| formula | space group | functional | enthalpy of formation [eV/atom] | measured |
|---|---|---|---|---|
| Ba4AcSbTe4 | I4/mmm, #139 | r2SCAN+rVV10 | -1.97 | - |
| Pd2SbTe | P-6m2, #187 | r2SCAN+rVV10 | -0.40 | - |
| Th-Pd compound Th2Pd | I4/mcm, #140 | r²SCAN | -0.51 | - |
| Nb-Cu-Ga compound Nb6Cu5Ga2 | P2_12_12_1, #19 | r²SCAN | -0.17 | - |
| Ba-Mg-Hg compound BaMg2Hg2 | I4/mmm, #139 | GGA-PBEsol | -0.42 | - |
| sodium lithium gallium telluride (Na2LiGa3Te6) | I-42d, #122 | r2SCAN+rVV10 | -0.68 | - |
| cuprostibite (Cu2Sb) | - | r²SCAN | 0.03 | formation enthalpy -2.75 kcal/mol |
| Cu-In compound CuIn | P6_3/mmc, #194 | r²SCAN | 0.01 | - |
| SiIBr3 | R3m, #160 | rev-vdW-DF2 | -0.62 | - |
| scandium iridium silicide (Sc4Ir7Si6) | Im-3m, #229 | r²SCAN | -1.13 | - |
| yttrium gold oxide (YAuO2) | P6_3/mmc, #194 | r2SCAN+rVV10 | -2.46 | - |
| scandium nickel germanide (ScNiGe) | Pnma, #62 | r²SCAN | -0.85 | - |
| lithium copper chloride (Li9Cu4Cl7) | P4/mmm, #123 | optB86b-vdW | -1.35 | - |
| CuAgZn4 | F-43m | r²SCAN | 0.02 | - |
| Ta3C2S2 | P-3m1 | r²SCAN | -0.90 | - |
| As2Te2Se | R-3m | r2SCAN+D4 | -0.04 | - |
| cesium platinum hydride (Cs4PtH4) | I4/mmm, #139 | r2SCAN+rVV10 | -0.34 | - |
| Li-Ga compound Li2Ga3 | R-3m, #166 | r²SCAN | -0.20 | - |
| Li-Mg-Al compound Li2MgAl | F-43m, #216 | r²SCAN | -0.12 | - |
| Hg2SnSe4 | I-4 | r2SCAN+rVV10 | -0.32 | - |
| La2Be2GeO7 | P-42_1m, #113 | r²SCAN | -3.10 | - |
| bismuth mercury tin fluoride (Bi2HgSn2F4) | P-3m1, #164 | r²SCAN | -1.37 | - |
| In5Cr3O12 | I213 | r2SCAN+U | -2.04 | - |
| SbF3 | Pnma, #62 | HSE06+D3 | -2.35 | SbF3 (orthorhombic, Ama2): formation enthalpy -915.5 kJ/mol, or -2.372 eV/atom (298 K) |